Calculated properties

Formula, Symmetry, System, Method, Remark, Result
Cs2PtI6 (cesium platinum iodide), Fm-3m, "I-site Te (Te_I), 16.7% Te", DFT (PBEsol), -, calculated HOMO-LUMO gap 0.000 eV
GeSi5C5Sn, P3m1, "Sb substituting for Si (site 1 of 5), 1 in 15", LAK, -, DOS near EF (about ±0.4 eV) 0.174 states/eV per atom
GaAlSb2, R3m, "(11-20) surface, 10.9 Å film", DFT (PBE), -, conduction band minimum below the vacuum level 3.98 eV
LiNbO3, -, "(0001) film, about 9 Å thick", DFT (PBE), -, calculated electronic band gap 4.08 eV
TiMo2NbS8, P3m1, "Mo-site Sb (Sb_Mo) (site 2 of 2), 1 in 6", SevenNet-l3i5 (machine-learned potential), doubtful: it includes the strain energy of another functional's geometry, substitution energy 3.66 eV
ordered HfZn0.5Hg0.5O3, R3, -, MACE-MPA-0 (machine-learned potential), -, θD^el 253.5 K
BaAg2TiSe4, I222, "(010) surface plane, 7.5 Å film", DFT (PBEsol), -, ionization potential 5.61 eV
orthorhombic arsenic, -, "free-standing 2D crystal, 2 layers", PBE+D3(BJ), -, average nearest-neighbour interatomic distance 2.477 Å; out-of-plane distance between the outermost atoms 7.823 Å; average interlayer distance d 5.398 Å
TiVMn2B2, Fmm2, -, DFT (PBE), -, calculated electronic band gap 0.00 eV
HgPSe3, C2/c, "free-standing 2D crystal, 1 layer", HSE06@PBE, -, calculated direct band gap 2.230 eV
α-diplatinum silicide, -, "(101) surface plane, 9.8 Å film", DFT (PBEsol), -, DOS near EF (about ±0.2 eV) 0.281 states/eV per atom
Zr8SiCN6, C2/m, -, AM05, -, cell volume per atom 12.8 Å³ per atom
TaS2, R-3m, "sheet, 3 layers", PBE+D3(BJ), -, cleaving energy 0.56 J/m²
WC-type niobium nitride, -, "(11-20) surface plane, 10.3 Å film", DFT (PBEsol), -, average nearest-neighbour interatomic distance 2.152 Å; film thickness t from the outermost nuclear positions 8.613 Å; minimum atomic pair distance r_min 2.044 Å
CoNiPt6Si8, Cm, -, DFT (r2SCAN), -, formation enthalpy -0.65 eV/atom
MgZnTe2, P-4m2, "Au substituting for Zn, 1 in 8", HSEsol, doubtful, total spin magnetic moment of the cell 1 μB
CaMgSe2, P4/mmm, -, DFT (r2SCAN), -, transverse elastic wave velocity in the polycrystal 3.166 km/s; θD^el 363.9 K
AgCdSb, F-43m, "(110) surface plane, 9.3 Å film", DFT (PBE), -, DOS near EF (about ±0.2 eV) 0.291 states/eV per atom
TaNb3P3N, Pm, -, PET-OMat-S (machine-learned potential), -, cell volume per atom 14.9 Å³ per atom
CdP4 (cadmium tetraphosphide), P2_1/c, "(010) surface plane, 10.2 Å film", PET-OMat-S+D3(BJ) (machine-learned potential), "doubtful: the cells may differ in a second way, such as a distortion that only some of them made, so their differences needn't come from the stated change", surface energy γ 0.97 J/m²
NaYAgIn, P4mm, "(110) surface plane, 10.3 Å film", DFT (PBE), -, average nearest-neighbour interatomic distance 3.050 Å; film thickness t from the outermost nuclear positions 8.373 Å; minimum atomic pair distance r_min 2.931 Å
Bi2Te3 (bismuth telluride), -, "Bi-site Si (Si_Bi) in a sheet, 12.5% Si", DFT (PBEsol), "doubtful: the moment doesn't fit the electron count, so bands are partly filled on this k-mesh", total spin magnetic moment of the cell 0.778 μB; largest local spin magnetic moment μ_spin 0.103 μB
SrSnP, P4/nmm, "neutral Sn interstitial (Sn_i), 24-atom cell", DFT (r2SCAN), -, DOS near EF (about ±0.4 eV) 0.198 states/eV per atom
Sr4PdPb, Pmn2_1, "(100) surface plane, 10.7 Å film", DFT (PBE), -, work function φ 2.59 eV
SrPbBa2Ti4O12, I4/mmm, -, MACE-MPA-0 (machine-learned potential), doubtful: the cell and its end members may not have kept one structure, mixing enthalpy with respect to P4/mmm SrBaTi2O6 and P4/mmm PbBaTi2O6 -2.921 meV atom⁻¹
L10 PdAu, P4/mmm, -, WC, -, alloy formation energy referenced to the Fm-3m phases of palladium and gold -72.83 meV atom⁻¹
CsBC7, Amm2, "neutral vacancy on the B sublattice (V_B), 36-atom cell", DFT (PBEsol), -, average outward displacement of the defect's nearest neighbors -0.036 Å; largest displacement magnitude among host-lattice atoms 0.165 Å
ordered Zr0.5Ti0.5Cu, P4/mmm, "(110) surface plane, 4.4 Å film", DFT (PBE), -, average nearest-neighbour interatomic distance 2.555 Å; film thickness t from the outermost nuclear positions 2.431 Å; minimum atomic pair distance r_min 2.497 Å
normal spinel magnesium orthostannate, -, "Sn-site vanadium, 1 in 4", DFT (PBEsol), -, lattice parameter a 8.531 Å; ⟨d⟩ from the doped site to its 4 NNs 1.795 Å; atomic volume change ΔΩ/Ω0 -1.712 %
Si2CGe, Pmc21, -, GFN1-xTB (tight binding), -, DOS near EF (about ±0.4 eV) 0.036 states/eV per atom
NiBr2 (nickel bromide), R-3m, "free-standing 2D crystal, 2 layers", PBE+D3(BJ), -, ionization potential 5.91 eV
WO3, P4/nmm, "P substituting for O (next to 1 W), 1 in 24", DFT (PBE), -, lattice parameter a 5.321 Å; c 4.353 Å; average distance from the dopant site to its nearest neighbor 2.257 Å; atomic volume change ΔΩ/Ω0 7.453 %